PBEsol run on hexagonal HfZrN2 (P-6m2), -1.2% biaxial strain in the (0001) plane finished: lattice constant a = 3.104 Å, lattice constant c = 5.446 Å
GFN1-xTB (tight binding) run on rhombohedral SnGe9 (R3m), aluminum dopant on a tin site, 1 of 4 replaced finished: density of states within about 0.4 eV of the Fermi level = 0.114 states/eV per atom
PBE run on monoclinic KFeSe2 (C2/c), (0 0 1) face, 7.8 Å thick film (remark: not the ground state) finished: calculated band gap = 0.00 eV
PBE run on Ca4SnPbO8 (P2/m) finished: calculated band gap = 1.93 eV
r²SCAN+rVV10 run on trigonal SnSi2Ge3 (P3m1) finished: density of states within about 0.4 eV of the Fermi level = 0.058 states/eV per atom
LDA run on rhombohedral SbInSe2Te (R3m), neutral tellurium monovacancy, 35-atom host supercell finished: calculated gap between filled and empty levels = 0.000 eV
PBE run on TaV (Cmmm), (100) surface, 4.8 Å film finished: mean distance to the nearest neighbour = 2.581 Å, distance between the film's outermost nuclei = 2.916 Å, shortest distance between two atoms = 2.541 Å
PBE run on orthorhombic Re2MoO9 (Cmmm), fluorine dopant on an oxygen site (site 3 of 4), 11.1% F substitution (remark: doubtful) finished: density of states within about 0.4 eV of the Fermi level = 0.408 states/eV per atom